First-principles data

PBE gives the (10-10) surface plane of rhombohedral Zr<sub>2</sub>CO in No. 166 (4.7 Å film) a mean distance to the nearest neighbour of 2.142 Å, a distance between the film's outermost nuclei of 4.503 Å and a shortest distance between two atoms of 2.010 Å.
PBEsol predicts that orthorhombic In<sub>5</sub>GaAl<sub>2</sub>Sb<sub>8</sub> in No. 44 (remark: doubtful: the gap is so narrow that the bands may be crossed or inverted) has a theoretical band gap of 0.12 eV.
HSEsol predicts that cubic Hf<sub>3</sub>ZrPt<sub>4</sub>Ge<sub>4</sub> in No. 215 has a theoretical band gap of 1.59 eV.
r2SCAN+rVV10 predicts that a 2D sheet of rhombohedral graphite (C) in No. 166 (1 layer) has a cleavage energy of 0.39 J/m².